## Ba$_{2}$SSe$_{3}$Zn$_{2}$ (C2/m, #12)
r2SCAN results
formation energy per atom: -1.53 eV per atom

## N$_{5}$SiZr$_{4}$ (R-3m, #166)
optPBE-vdW results
average volume per atom: 11.5 A^3/atom

## Al$_{3}$BGa$_{2}$N$_{6}$ (R3, #146)
HSE06 results
calculated E$_{g}$ (direct): 4.732 eV

## Al$_{4}$Ni$_{2}$PtW (R3m, #160)
EAM (force field) results
remark: without LO-TO splitting
maximum zone-center phonon frequency (no LO-TO splitting): 286 cm-1

## C2H4FNS (P-1)
rev-vdW-DF2 results
average volume per atom: 11.1 A^3/atom

## Bi$_{2}$GeO$_{5}$ (Cmc2$_{1}$, #36), +1.5% biaxial strain in the (001) plane
PBEsol results
strain energy: 3.359 meV per atom
average in-plane stress (tensile positive): 2.604 GPa

## C$_{3}$N$_{3}$Nb$_{5}$W (P3m1, #156), -1.5% biaxial strain in the (10-10) plane
r2SCAN results
average volume per atom: 10.8 A^3/atom

## Y4CoRhPd (P2/m)
r2SCAN results
average volume per atom: 22.3 A^3/atom

## Al$_{2}$HfN$_{4}$Zr (R3m, #160)
PBEsol results
density of electronic states g(E) within roughly 0.2 eV on either side of the Fermi level: 0.122 states/eV per atom

## C$_{8}$H$_{6}$S$_{2}$ (P2$_{1}$/c, #14), +0.75% uniaxial strain along [001]
rVV10 results
effective mass of electrons: 2.71 m0

## AuCoO2 (P63/mmc)
HISS+SOC results
calculated E$_{g}$ (direct): 2.587 eV

## Ru7PtNi2 (P3m1)
r2SCAN results
average volume per atom: 13.2 A^3/atom

## Cd3Zn2SSe4 (R3m)
r2SCAN results
average volume per atom: 25.7 A^3/atom

## CoFe$_{4}$V$_{4}$ (I4/mmm, #139)
r2SCAN results
remark: doubtful
average volume per atom: 12.0 A^3/atom

## Ni$_{2}$Si$_{3}$V (P-4m2, #115)
r2SCAN results
density of electronic states g(E) within roughly 0.4 eV on either side of the Fermi level: 0.593 states/eV per atom

## AgB$_{2}$F$_{8}$Ni (P-3m1, #164)
PBEsol results
spin polarization ratio near the Fermi energy: -83.60 %
largest local spin magnetic moment μ$_{spin}$: 1.099 Bohr magnetons

## Ni$_{2}$ScY$_{5}$Zn$_{4}$ (C2/m, #12), +2% biaxial strain in the (001) plane
PET-OMAD-S (machine-learned potential) results
strain energy: 6.065 meV per atom
average in-plane stress (tensile positive): 2.354 GPa

## In$_{3}$Sc$_{3}$Se$_{8}$Sn (R-3m, #166), at 1 GPa
r2SCAN results
calculated energy band gap: 0.00 eV

## ordered In$_{2.5}$Ga$_{0.5}$Te$_{4}$ (I-4, #82)
r2SCAN results
a: 10.17 angstrom
length of lattice vector c: 9.007 angstrom
volumetric mass density: 5.936 g/cm3
average nearest-neighbor distance: 2.818 angstrom
shortest In nearest-neighbour distance: 2.838 angstrom
maximum distance from In to its first-shell neighbors: 3.245 angstrom

## CsCl-type AgCd, +2.25% biaxial strain in the (001) plane, other dimensions held
r2SCAN results
density of electronic states g(E) within roughly 0.2 eV on either side of the Fermi level: 0.257 states/eV per atom
average electron speed at the Fermi level: 15.50 10⁵ m/s
strain energy: 9.593 meV per atom
average in-plane stress (tensile positive): 3.622 GPa

## half-Heusler NiPbTi (F-43m, #216)
HSE06 results
calculated E$_{g}$ (direct): 1.516 eV
directional harmonic mean hole mass ⟨1/m$_{h}$*⟩⁻¹: 0.695 m0

## Ir$_{7}$Pt (Fmm2, #42), +3% uniaxial strain along [001]
LDA results
density of electronic states g(E) within roughly 0.2 eV on either side of the Fermi level: 1.354 states/eV per atom

## CsH$_{2}$I$_{4}$K (I422, #97)
PET-MAD-S 1.6 (machine-learned potential) results
incompressibility: 10 GPa

## AgCl$_{6}$KMn (P312, #149)
r2SCAN results
average volume per atom: 28.0 A^3/atom